| crystal | system | functional | remark | highest occupied level of the slab relative to the vacuum level before the reaction [eV] | E_LUMO − E_vac of the slab before reaction [eV] | outward dipole moment of the cell at the transition state relative to the unreacted surface [e Å] |
|---|---|---|---|---|---|---|
| amorphous SiO2 with 4.1 OH per nm² | reaction O-H* + O-P(NMe2)2* → (O)2P(NMe2)* + HNMe2 (later ligand exchange; following O-H* + P(NMe2)3 → O-P(NMe2)2* + HNMe2; the grafted P is bonded to one O of the surface), 1.45 nm² cell | r2SCAN+rVV10 | one patch of a glass that a learned potential made | -5.68 | -1.12 | 0.18 |